Computed values

According to HSE06 on r2SCAN geometries, N-doped ZnSe (F-43m, 6.9×10²⁰ cm⁻³, 3.12% of Se sites substituted) (periodically doped with neutral impurities, r2SCAN cell parameters from before doping, excluding SOC) (remark: not checked against measurements) has a ΔE_VBM (doped minus undoped, host cores aligned) of 0.045 eV, a spectral weight retained by the valence band edge of 96 %, a N-projected weight of the valence-band edge of 2.5 %, a CBM shift upon doping, with host-core alignment of -0.109 eV, a spectral weight retained by the conduction band edge of 96 % and a N character at the bottom of the conduction band of 2.4 %. According to PBEsol on r2SCAN geometries, Os migration by the vacancy mechanism in Au (space group Fm-3m) (on Au's site, paired with a vacancy of Au) (remark: not checked against measurements) has a peak energy of the highest impurity–vacancy exchange step, measured from the most strongly bound impurity–vacancy pair of 1.82 eV.